DFT results

Task: estimate the DFT-r2SCAN result for Ti$_{3}$InN (Cmmm).
Answer: density of states within about 0.4 eV of the Fermi level 0.633 states/eV per atom

Q: What does DFT-HSE06 give for a Zr atom occupying a Nb lattice site (8-fold site) in Nb$_{4}$Mo$_{3}$Cr (P4/mmm) (1 in every 16 substituted)?
A: The substitution energy is 0.8 eV.

Q: What does DFT-r2SCAN give for Ca$_{2}$MoO$_{5}$ (C2) (remark: doubtful)?
A: The mean electron mass is 3.39 m_e.

Task: estimate the DFT-PBEsol result for Fe$_{4}$Co$_{3}$ (I4/mmm).
Answer: bulk modulus 216 GPa

Task: estimate the r2SCAN+D3(BJ)-ATM result for the (010) surface of Ta$_{5}$Pt (Cmmm) (20.2 Å thin film).
Answer: density of states within about 0.2 eV of the Fermi level 0.880 states/eV per atom

Q: What does DFT-HSE06 give for a (110) film of Hf2ZnIn (about 8 Å thick, with Mg for the outermost In)?
A: The work function is 4.0 eV.

Q: What does DFT-r2SCAN give for the (100) surface of TlCu$_{3}$S$_{2}$ (C2/m) (13.3 Å thin film)?
A: The computed smallest direct gap is 0.552 eV.

Task: estimate the r2SCAN+D3(BJ) result for Nb2WReSe8 (Pmm2).
Answer: density of states within about 0.4 eV of the Fermi level 0.373 states/eV per atom, spin polarisation near the Fermi level -23.07 % and largest spin moment on one atom 0.448 μB

Task: estimate the GAM result for a freestanding sheet of Zr$_{2}$VS$_{4}$Te$_{2}$ (Cm) (thickness of 2 layers).
Answer: work function 5.3 eV

Q: What does mTASK give for a freestanding sheet of SiBiTe$_{3}$?
A: The ionization energy is 5.5 eV.

Task: estimate the DFT-r2SCAN result for a neutral Ge vacancy (site 3 of 5) in SnGe11 (P31m) (36-atom cell).
Answer: mean outward shift of the defect site's first shell of neighbours -0.232 Å and largest shift of a host atom 0.653 Å

Task: estimate the r2SCAN+SOC result for the (001) surface of ZrPtGa$_{2}$ (Pnma) (4.9 Å thin film).
Answer: computed band gap 0.0 eV

Q: What does DFT-HSE06 give for Cs$_{2}$NpBr$_{6}$ (Fm-3m) (remark: doubtful)?
A: The computed widest gap near the Fermi level is 2.920 eV and the computed gap between filled and empty levels is 2.920 eV.

Task: estimate the DFT (LDA) result for the (11-20) surface of MgPb$_{2}$S$_{3}$ (P-3m1) (12.0 Å thin film) (remark: doubtful: it includes the strain energy of another functional's geometry).
Answer: surface energy 0.8 J/m2

Q: What does PBEsol+DMFT give for FeCo$_{4}$Ga$_{3}$ (R-3m)?
A: The largest lasting moment of a d shell in the paramagnet is 2.585 μB and the largest instantaneous moment of a d shell is 2.785 μB.

Q: What does HISS give for titanium trisulfide (TiS$_{3}$) (P2$_{1}$/m)?
A: The computed widest gap near the Fermi level is 1.515 eV and the computed gap between filled and empty levels is 1.515 eV.
As measured, it has a band gap of 1.3 eV.

Task: estimate the DFT-PBEsol result for a neutral Sc monovacancy (next to 2 Sb and 4 Te) in Sc$_{5}$SbTe$_{4}$ (I4/m) (30-site supercell, all Δμ = 0 relative to the elemental phases).
Answer: defect formation energy 0.8 eV

Task: estimate the vdW-DF-C09 result for a P atom occupying a Te lattice site (4-fold site) in Pt$_{4}$AgTe$_{8}$ (I-4m2) (1 in every 16 substituted) (remark: doubtful: it includes the strain energy of another functional's geometry).
Answer: substitution energy -0.1 eV

Q: What does DFT-r2SCAN give for the (001) surface of Rh$_{5}$CuAl$_{6}$ (Immm) (19.1 Å thin film)?
A: The surface energy is 1.7 J/m2.

Task: estimate the DFT-r2SCAN result for the (100) surface of Au$_{2}$ZnAl$_{2}$ (Pmmn) (10.7 Å thin film).
Answer: surface energy 1.1 J/m2

Q: What does DFT-PBEsol give for the (0001) surface of CrPt3 (P63/mmc) (11.2 Å film)?
A: The work function is 5.4 eV.

Q: What does DFT-PBEsol give for a Hf atom occupying a Ti lattice site in ZrTi$_{2}$N (Cmmm) (1 in every 18 substituted)?
A: The substitution energy is 0.3 eV.

Q: What does DFT-PBEsol give for Cd$_{4}$PbSn$_{3}$S$_{8}$ (Pmm2)?
A: The volume is 22 Å³/atom.

Q: What does DFT-HSE06 give for Sc$_{2}$NiIn$_{8}$ (P4/mmm)?
A: The density of states within about 0.4 eV of the Fermi level is 0.325 states/eV per atom.